DFT results

[PBEsol ΔSCF on r2SCAN+rVV10 geometries] clean Ru(0001), C atom (bonded to H and C, and to 3 Ru of the surface) of intact adsorbed dicobalt hexacarbonyl tert-butylacetylene, coverage 0.63 per nm² (remark: its lab check passed, but had no case like this; partly dissociated, with a bond stretched by over 18%): C 1s core-level binding energy relative to EF (calibrated against one experimental peak) = 284.22 eV
[PBEsol ΔSCF on r2SCAN+rVV10 geometries] hydroxylated hexagonal La2O3(0001), with 10.0 OH per nm², C atom (in C4H10AlO; bonded to 3 H and Al) of the adsorbed product of the step O-H* + AlMe2(OiPr) → O-AlMe(OiPr)* + CH4, coverage 0.83 per nm² (remark: its lab check passed, but had no case like this; one of several forms of this termination; the surface is metastable, as it has a lower form; the product may have lower forms; a little less sure, as it converged slowly): C 1s binding energy (referenced to the vacuum level of the adsorbate-free surface, calibrated to one measured line) = 287.72 eV
[PBEsol ΔSCF on r2SCAN+rVV10 geometries] clean Ge(100)-p(2×2) with buckled dimers, C atom (bonded to 2 H and 2 C; one of 2 alike) of intact adsorbed Ru(EtCp)2, coverage 0.78 per nm² (remark: its lab check passed, but had no case like this; partly dissociated, with a bond stretched by over 18%): C 1s binding energy (referenced to the vacuum level of the adsorbate-free surface, calibrated to one measured line) = 290.03 eV
[r2SCAN ΔSCF on r2SCAN+rVV10 geometries] amorphous SiO2 with 4.1 OH per nm², C atom (in C6H18N3Sn; bonded to 3 H and N; one of 6 alike) of the adsorbed product of the step O-H* + Sn(NMe2)4 → O-Sn(NMe2)3* + HNMe2, coverage 0.69 per nm² (remark: its lab check passed, but had no case like this; one small patch, and a learned potential made the glass; the surface is metastable, as it has a lower form; the product may have lower forms): C 1s binding energy (referenced to the vacuum level of the adsorbate-free surface, calibrated to one measured line) = 291.40 eV
[r2SCAN ΔSCF on r2SCAN+rVV10 geometries] amorphous Al₂O₃ surface at a coverage of 7.2 OH per nm², C atom (bonded to 2 H and 2 C; C-C 1.53 to 1.54 Å) of intact adsorbed BuPO3H2, coverage 0.45 per nm² (remark: its lab check passed, but had no case like this; one small patch, and a learned potential made the glass; the surface is metastable, as it has a lower form): C 1s binding energy (referenced to the vacuum level of the adsorbate-free surface, calibrated to one measured line) = 290.55 eV
[PBEsol ΔSCF on r2SCAN+rVV10 geometries] bare (10-10)-oriented β-Si₃N₄ surface, C atom (bonded to 3 H and N; one of 2 alike) of intact adsorbed HNMe2, coverage 0.76 per nm² (remark: its lab check passed, but had no case like this; a bond of the surface opens): C 1s binding energy (referenced to the vacuum level of the adsorbate-free surface, calibrated to one measured line) = 292.68 eV
[r2SCAN ΔSCF on r2SCAN+rVV10 geometries] clean GaN(10-10) slab, C atom (bonded to H, 2 C and Ru; C-C 1.42 to 1.52 Å, C-Ru 2.23 Å; one of 2 alike) of intact adsorbed RuCp2, coverage 1.01 per nm² (remark: its lab check passed, but had no case like this; partly dissociated, with a bond stretched by over 18%): C 1s binding energy (referenced to the vacuum level of the adsorbate-free surface, calibrated to one measured line) = 288.83 eV
[PBEsol ΔSCF on r2SCAN+rVV10 geometries] bare Cu(111), C atom (bonded to 2 H, N and C) of intact adsorbed AlH3(NEtMe2), coverage 1.14 per nm² (remark: its lab check passed, but had no case like this; at best metastable, as a reacted form is lower; the hole is probably overscreened in this small cell): C 1s core-level binding energy relative to EF (calibrated against one experimental peak) = 286.19 eV
[PBEsol ΔSCF on r2SCAN+rVV10 geometries] bare monoclinic HfO2(001), C atom (in C4F4; bonded to F and C, and to O of the surface) of reacted hexafluorobutadiene (split into C4F4 (on Hf and O) and 2 × F (on Hf)), coverage 0.95 per nm² (remark: its lab check passed, but had no case like this; the surface is metastable, as it has a lower form; other products may be lower; less sure, as electrons probably drifted into a level that the hole pulls down): C 1s binding energy (referenced to the vacuum level of the adsorbate-free surface, calibrated to one measured line) = 295.43 eV
[r2SCAN ΔSCF on r2SCAN+rVV10 geometries] pristine bixbyite-type In₂O₃(111), C atom (bonded to 3 H and C; 1.5 Å above the adsorbate-free surface's top heavy atom) of intact adsorbed Hf(NEtMe)4, coverage 0.56 per nm² (remark: its lab check passed, but had no case like this): C 1s binding energy (referenced to the vacuum level of the adsorbate-free surface, calibrated to one measured line) = 290.46 eV
[PBEsol ΔSCF on r2SCAN+rVV10 geometries] clean Ir(111), C atom (bonded to 2 H, N and C) of intact adsorbed HNEtMe, coverage 0.98 per nm² (remark: its lab check passed, but had no case like this): C 1s core-level binding energy relative to EF (calibrated against one experimental peak) = 285.45 eV
[r2SCAN ΔSCF on r2SCAN+rVV10 geometries] clean AlN(10-10) slab, C atom (in C6O5W; bonded to O and W, and to N of the surface) of reacted W(CO)6 (split into C6O5W (on Al and N) and O (on Al)), coverage 1.08 per nm² (remark: its lab check passed, but had no case like this; other products may be lower; less sure, as electrons probably drifted into a level that the hole pulls down): C 1s binding energy (referenced to the vacuum level of the adsorbate-free surface, calibrated to one measured line) = 291.71 eV
[HSE06 ΔSCF on r2SCAN+rVV10 geometries] hydroxylated monoclinic ZrO2(-111), with 4.5 bridging OH per nm², C atom (bonded to H, C and N; 2.9 Å above the adsorbate-free surface's top heavy atom) of intact adsorbed imidazole, coverage 0.75 per nm² (remark: its lab check passed, but had no case like this): C 1s binding energy (referenced to the vacuum level of the adsorbate-free surface, calibrated to one measured line) = 291.13 eV
[r2SCAN ΔSCF on r2SCAN+rVV10 geometries] clean Pd(111), C atom (in CO; bonded to O, and to 3 Pd of the surface) of reacted Mo(CO)6 (split into C5MoO5 (on Pd) and CO (on Pd)), coverage 0.95 per nm² (remark: its lab check passed, but had no case like this; other products may be lower): C 1s core-level binding energy relative to EF (calibrated against one experimental peak) = 285.60 eV
[PBEsol ΔSCF on r2SCAN+rVV10 geometries] hydroxylated anatase TiO₂ (001) facet with 4.7 singly coordinated OH groups per nm², C atom (in C11H19O2Ti; bonded to 3 C and Ti; one of 5 alike) of the adsorbed product of the step O-Ti(C5Me5)(OMe)2* + H2O → O-Ti(C5Me5)(OH)(OMe)* + MeOH (earlier: Ti(C5Me5)(OMe)3 binds at O-H and loses OMe as MeOH), coverage 0.78 per nm² (remark: its lab check passed, but had no case like this; the real surface's full reconstruction is left out; the product may have lower forms): C 1s binding energy (referenced to the vacuum level of the adsorbate-free surface, calibrated to one measured line) = 290.40 eV
[PBEsol ΔSCF on r2SCAN+rVV10 geometries] clean surface of InGaZnO₄ in the amorphous phase, C atom (in a molecule with no bond to the surface; bonded to 2 F and 2 C; one of 4 alike) of intact adsorbed octafluorocyclobutane, coverage 0.86 per nm² (remark: its lab check passed, but had no case like this; one small patch, and a learned potential made the glass): C 1s binding energy (referenced to the vacuum level of the adsorbate-free surface, calibrated to one measured line) = 296.16 eV